Calculated properties

Formula, Symmetry, System, Theory, Remark, Defect formation enthalpy ΔH_f [eV]
ordered YSc₂.₅In₀.₅N₄, P4/mmm, "neutral In-on-Sc antisite (site 2 of 2), 32-atom cell, from the pure elements", HSE06 hybrid DFT, doubtful: it includes the strain energy of another functional's geometry, 4.76
MgSc₂Sn, P4/mmm, "neutral Mg-on-Sn antisite, 32-atom cell, from the pure elements", HSE06 hybrid DFT, doubtful: it includes the strain energy of another functional's geometry, 1.73
Nb4AlB, P4/mcc, "neutral Nb vacancy, 24-atom cell, from the pure elements", OFR2, doubtful: it includes the strain energy of another functional's geometry, 4.05
LiBa₂PtO₆, Fm-3m, "neutral Li vacancy, 40-atom cell, from the pure elements", optB88-vdW, doubtful: it includes the strain energy of another functional's geometry, 4.94